Calculated properties

Sn₄GeSe₁₀ [#164], In_Sn (site 2 of 2), site fraction 1/12 by mBEEF (remark: doubtful: it includes the strain energy of another functional's geometry) → substitution energy 0.57 eV
ZrWO₄ [#141], (110) surface, thickness t = 3.5 Å by HSE (remark: doubtful: it includes the strain energy of another functional's geometry) → surface energy 0.85 J/m2
Bi₃InS₆ [#8], Se_S (site 3 of 6), site fraction 1/18 by HSE06+D3(BJ) → calculated largest eigenvalue gap in the neighborhood of the Fermi level 1.431 eV, calculated E_LUMO − E_HOMO 1.431 eV
CaTiO3 [R-3], neutral O interstitial, 40-atom cell, from the pure elements by r²SCAN → defect formation enthalpy ΔHf 1.13 eV
LaTi₂Ga₄, thin film exposing the (100) face, thickness ≈ 14 Å, indices referred to the ordered cell, Zn substituted for the outermost Ga by r²SCAN → workfunction 4.37 eV
Ta₂WMoN₄ [#10], Bi_Ta (site 2 of 2), site fraction 1/8 by GGA-PBEsol → substitution energy 7.12 eV
half-Heusler TmNiSb by r²SCAN → net magnetic moment μ 0.62 μB per atom
Al₆N₄AsP [#8] by HSE → CBM effective mass 0.36 mₑ